DFT results

At the PBE0-D3(BJ) level, the gas-phase reaction Mg(mmp)2 → Mg(mmp) + mmp (mmp: 1-methoxy-2-methyl-2-propoxo) shows a shortest Mg–O bond distance to the departing ligand in the reactant of 1.873 Å, a r_max(Mg–O), leaving ligand, reactant of 2.072 Å, a cumulative Wiberg-Mayer bond order of the leaving ligand to the remaining fragment of 0.34, a Bader charge of the leaving ligand in the reactant of -0.88 e and a De (frozen fragment geometries) of 495 kJ mol⁻¹.